r2SCAN shifted to the HSE06 gap + spin-orbit coupling predicts that Na<sub>2</sub>Ca<sub>3</sub>I<sub>8</sub> (C2/m) has an onset of direct absorption at 1 per μm of 4.88 eV, a calculated onset above band gap of 0.31 eV, an onset of direct absorption at 10 per μm of 5.16 eV, a direct absorption at 589 nm of 0.00 per μm and an efficiency of an ideal solar cell 0.5 μm thick by direct absorption of 0.0 %.
r2SCAN+rVV10 shifted to the HSE06 gap predicts that K2PrErS4 (P2/m) (remark: 4f levels left out) has an onset of direct absorption at 1 per μm of 3.58 eV, a calculated onset above band gap of 0.47 eV, an onset of direct absorption at 10 per μm of 3.79 eV, a direct absorption at 589 nm of 0.00 per μm and an efficiency of an ideal solar cell 0.5 μm thick by direct absorption of 1.2 %.
r2SCAN+rVV10 shifted to the HSE06 gap predicts that Rb<sub>2</sub>MgZnCl<sub>6</sub> (R-3m) has an onset of direct absorption at 1 per μm of 5.47 eV, a calculated onset above band gap of 0.41 eV, an onset of direct absorption at 10 per μm of 6.71 eV, a direct absorption at 589 nm of 0.00 per μm and an efficiency of an ideal solar cell 0.5 μm thick by direct absorption of 0.0 %.
r2SCAN+rVV10 shifted to the HSE06 gap predicts that C<sub>3</sub>H<sub>6</sub>KNO<sub>5</sub> (P2<sub>1</sub>/c) has an onset of direct absorption at 1 per μm of 6.19 eV, a calculated onset above band gap of 0.00 eV, an onset of direct absorption at 10 per μm of 6.38 eV, a direct absorption at 589 nm of 0.00 per μm and an efficiency of an ideal solar cell 0.5 μm thick by direct absorption of 0.0 %.